α-cristobalite SiO2(101) with 4.9 single silanols per nm², band of the torsion of OH bonded to Si (the higher in wavenumber of 2 such; one mode per cell) at the reacting site after the step Hf-O-H* + GaMe3 → Hf-O-GaMe2* + CH4 (earlier: HfCl4 binds at O-H and loses Cl as HCl, then H2O replaces the grafted group's Cl with OH, releasing HCl (three times)), 1.6 nm² cell by r2SCAN+rVV10 (remark: such values missed their lab check in r2SCAN+rVV10; the product may have lower forms) -> band position (harmonic approximation) 899 cm-1